Simulation summary

Crystal & Space group & System & Theory & Result \\
\hline
EuMn2P2 & P-3m1 & - & PET-OMat-S (machine-learned potential) & lowest zone-center optical phonon frequency (negative if imaginary) 127.9 cm⁻¹ \\
CaPdF$_6$ & Fm$\bar{3}$m & (111)-plane biaxial strain: +3%, cell clamped out of plane & r²SCAN & nearest-neighbor distance averaged over all atoms 1.970 angstrom; minimum first-shell distance around F 1.922 angstrom; maximum first-shell bond length around fluorine 1.922 angstrom \\